Compound; Symmetry; System; Method; Remark; Result
CH3C(CH)O* + O* → CH3C(C)O* + OH* on Mo(321); -; -; harmonic transition-state theory on r²SCAN+rVV10//rev-vdW-DF2; the same calculation in rev-vdW-DF2 missed its lab check on barriers; "log10 of the forward rate constant in s⁻¹ at 200 °C, per site at unit coverages 0.8; log10 of the forward rate constant in s⁻¹ at 300 °C, per site at unit coverages 2.9; log10 of the forward rate constant in s⁻¹ at 400 °C, per site at unit coverages 4.4; log10 of the reverse rate constant in s⁻¹ at 300 °C, per site at unit coverages 2.8"
LaPt; Cmcm; -; PBEsol + Boltzmann transport; the same calculation in r2SCAN missed its lab check; "λa at 295 K, electron mean free path from (ρλ)_a/ρph,a 6.91 nm; b-axis electron mean free path at 295 K, ρλ/ρph 7.12 nm; c-axis electron mean free path at 295 K, ρλ/ρph 7.16 nm; electron mean free path along [100], weighted by contribution to the current, at 295 K 7.54 nm; current-weighted average electronic mean free path in the b direction at 295 K 7.64 nm; λe along c (current-weighted, T = 295 K) 7.43 nm"
In2O3 in the amorphous state; -; "In atom (bonded to 6 O; 2.79 Å from the defect) at interstitial H (charge +1; as a hydroxyl; nearest metals In at 2.6 Å, In at 2.7 Å, In at 2.8 Å, In at 2.9 Å and In at 3.1 Å)"; HSE06 on r²SCAN geometries; "such values missed their lab check, which had only other elements; a learned potential made the glass"; QCC C_Q for In-115 268 MHz
isolated H⁰–He⁰ atom pair; -; lowest electronic state found, head-on collision, by centre-of-mass energy; scalar-relativistic CCSD(T); not checked against measurements; "distance of closest approach at 1 eV 1.246 angstrom; distance of closest approach at 3 eV 0.857 angstrom; distance of closest approach at 10 eV 0.4783 angstrom; distance of closest approach at 30 eV 0.2844 angstrom; distance of closest approach at 100 eV 0.1502 angstrom; distance of closest approach at 300 eV 0.0712 angstrom"
In dangling bond (backed by two P and one O) with added H near the interface of Al2O3 on In-terminated InP(001); -; 0.4 Å into the InP from interface 1, the upper cation-terminated (001) face of InP against Al2O3; r²SCAN; "one site in one model; includes a wider rearrangement of the stack; a lower structure may be missing; not checked against measurements"; "binding energy relative to an isolated H atom (positive if bound) with the Fermi level at the valence band maximum of InP 1.83 eV; binding energy relative to an isolated H atom with the Fermi level at midgap of InP (positive = bound) 2.33 eV"
monoclinic HfO2; P21/c; O vacancy next to an O vacancy (VO–VO), in its lowest form at each charge; r²SCAN; "the supercell may bias an open shell's anisotropy; not checked against measurements"; "algebraically smallest eigenvalue of Pij, the elastic dipole tensor, in the -1 charge state with EF at the valence-band edge (positive if the crystal expands) -7.5 eV; elastic dipole P_mid (intermediate eigenvalue, positive for outward expansion of the crystal), charge -1, EF = VBM -5.0 eV; largest principal value of the elastic dipole tensor in charge state -1 with the Fermi level at the VBM (positive for lattice expansion) 2.8 eV"
interstitial La in a-Si:H with 10 at.% H; -; mean over cells' lowest sites; HSE06 on r²SCAN geometries; "not checked against measurements; a learned potential made the glass"; (1+/3+) defect level above the top of the valence band 0.27 eV
gaseous LiMe; -; name: methyllithium; ωB97M-V//ωB97X-D3(BJ); more diffuse functions might bind the anion more; "Li 2s component of the MO hosting the attached electron after geometry relaxation of the anion 70 %; excess-electron MO fraction outside the free atoms' occupied AO shells (optimized anion) 26 %; rms radius of the added electron's orbital at the anion equilibrium geometry 3.9 angstrom"
Sr-substituted wurtzite ZnO (25% cation-site substitution); -; stress-free, one quasi-random Zn36Sr12O48 cell, single domain; r²SCAN+rVV10; not checked against measurements; "piezoelectric stress coefficient e33 1.37 C/m2; piezoelectric stress coefficient e31 -0.78 C/m2; piezoelectric stress coefficient e15 -0.62 C/m2; effective thin-film piezoelectric coefficient e31,f -1.56 C/m2"
α-quartz SiO2; -; substitutional As on the O site (AsO), charge -1, atom: As with 2 Si at 2.18 to 2.19 Å, part of the defect; r²SCAN ΔSCF; such values missed their lab check; "As 3d binding energy minus that of arsenic substituting for silicon in charge state +1 -9.10 eV; initial-state contribution to the As 3d core-level shift relative to substitutional As on the Si site in charge state +1 -8.94 eV; final-state component of the As 3d CLS (vs. As_Si with q = +1) -0.16 eV"
SiCl2F2(ads) on CoSi2(111) with Si termination; -; -; detailed balance with unit sticking on r²SCAN+rVV10//rev-vdW-DF2; the same calculation in rev-vdW-DF2 missed its lab check on binding energies; "common logarithm of the desorption rate coefficient k_des in s⁻¹ at 200 °C 13.0; common logarithm of the desorption rate coefficient k_des in s⁻¹ at 300 °C 13.4; common logarithm of the desorption rate coefficient k_des in s⁻¹ at 400 °C 13.7"
the gas-phase dissociative electron attachment e⁻ + MoO2(OH) → MoO(OH)⁻ + O; -; -; PBE0-D3(BJ)//ωB97X-D3(BJ); not checked against measurements; thermodynamic energy threshold E_thr at 0 K 5.28 eV
phenol adsorbed on hydroxylated monoclinic ZrO2(-111), with 4.5 bridging OH per nm²; -; coverage 0.75 per nm², reacted: split into C6H5O (on Zr) and H (on O), 1 O-H bond opened; RPBE-D3//r²SCAN+rVV10; "not checked against measurements; other products may be lower"; energy of reactive adsorption from the gas phase, negative for exothermic adsorption -1.60 eV
SrPtIn; Pnma; r2SCAN structure, axes b < a < c; LAK + Boltzmann transport with a constant mean free path; "the same calculation in r2SCAN missed its lab check; so anisotropic that a polycrystal's value can lie far from the mean"; "ordinary RH (B ∥ a, B → 0, 295 K) 3.58 ×10⁻¹⁰ m³/C; ordinary low-field Hall coefficient RH for B ∥ b at 295 K (negative for electrons) -5.09 ×10⁻¹⁰ m³/C; low-field ordinary RH (295 K, H ∥ c) 2.99 ×10⁻¹⁰ m³/C; orientation-averaged normal Hall coefficient at 295 K (low field, negative for n-type conduction) 0.494 ×10⁻¹⁰ m³/C"
TiN; Fm-3m; free-standing 0.64 nm thick (100) film, 3 atomic layers, with 5.6 H atoms/nm² adsorbed in an ordered layer on the top face; PBEsol on rescaled r²SCAN geometries; this method missed its lab check on elements' work functions; mean work function φ (upper and lower surfaces) 4.18 eV
sublimation Cu4(C3F5O2)4(s) → Cu4(C3F5O2)4(g) (C3F5O2 has SMILES O=C([O-])C(F)(F)C(F)(F)F); -; molecular crystal, space group P-1, 2 formula units per primitive cell, an ordered model of a disordered crystal; rev-vdW-DF2; "this method missed its lab check on differences between like compounds; the crystal's bond lengths may be wrong, to judge by measurements; this functional's sublimation energies depend on the pseudopotentials"; "static sublimation energy without vibrational contributions 150.0 kJ mol⁻¹; molar enthalpy of sublimation at T = 298 K 146.3 kJ mol⁻¹; crystal dissociation energy into unrelaxed monomers 176.6 kJ mol⁻¹; energy change on relaxing an isolated molecule from its crystal geometry -26.6 kJ mol⁻¹"
conversion of adsorbed Mo(NH2)F5 to adsorbed Mo(HF)(NH)F4 on Mo/N-terminated β-Mo2N(001); -; -; harmonic transition-state theory on r²SCAN+rVV10//rev-vdW-DF2; "the same calculation in rev-vdW-DF2 missed its lab check on barriers; may include the slab's own magnetism; only an estimate, as no saddle converged; further bonds break past the saddle"; "log10 k_fwd (s⁻¹) at 200 °C -2.2; log10 k_fwd (s⁻¹) at 300 °C 0.7; log10 k_fwd (s⁻¹) at 400 °C 2.7"
Ta cluster with 3 atoms on Cu(100); -; lowest form found, unreacted with the surface; r²SCAN+rVV10; this method missed its lab check; "energy per atom to break the cluster up completely into isolated adatoms on the surface 1.53 eV; detachment energy of one atom to an isolated adatom 2.44 eV; energy per atom relative to the bulk metal 2.17 eV; per-atom atomisation energy of the adsorbed cluster into gas-phase atoms, leaving the clean slab 6.13 eV"
B3 (zinc blende) Al0.83Sc0.17N with compensating vacancy fractions of 4.17% on the cation site and 4.17% on the N site; -; stress-free, one quasi-random Al38Sc8N46 cell; r²SCAN+rVV10; -; a-axis lattice constant 4.458 angstrom
bare NiAl(110); -; Br atom (bonded to Al and 2 Ni of the surface) of reacted HBr (split into Br (on Al and Ni) and H (on Ni)), coverage 1.08 per nm²; r²SCAN+rVV10; other products may be lower; "Br–Al(surf) bond length 2.53 angstrom; Br–Ni(surf) bond length 2.55 angstrom; z − z(top heavy atom of the adsorbate-free surface) 1.9 angstrom"
dissociation of HCN* into CH* and N* on the Si-terminated (112) surface of tetragonal MoSi2 precovered with 16.9 Si/nm²; -; 1.24 nm² cell; optB88-vdW//rev-vdW-DF2; "the same calculation in rev-vdW-DF2 missed its lab check on clean surfaces' barriers; the surface itself rearranges; the layer rearranges into a lower form than its reference; the layer has a lower arrangement that the search missed; the barrier may be too high, as the path starts above the reactants' lowest state; counts from the reactant's rearranged layer; the top may be too high, as its layer is in a higher form than the reactant's"; "activation barrier relative to the adsorbed reactant 1.15 eV; ETS − E(separately adsorbed products) 1.59 eV"
gas-phase reaction e + CoOF2 → CoOF + F⁺ + 2e; -; -; ωB97M-V//ωB97X-D3(BJ); not checked against measurements; thermodynamic energy threshold E_thr at 0 K 19.97 eV
Ru in place of one Si atom 1.5 Å below the Si-terminated IrSi(011) surface; -; axes b < a < c; BEEF-vdW on rescaled rev-vdW-DF2 geometries; "the same calculation in rev-vdW-DF2 missed its lab check on pure metals; a whole plane shifted sideways, so it may depend on the slab's size"; formation energy of substitutional Ru on the Si site (referenced to the elemental solids) 2.75 eV
surface step RuCl2(CO)3(ads) → RuCl2(CO)2(ads) + CO(ads) on CsCl-structured RuSi(110) with mixed Ru/Si termination; -; -; rev-vdW-DF2; this method puts whole depositions too far uphill; ΔrE for separately adsorbed species -0.83 eV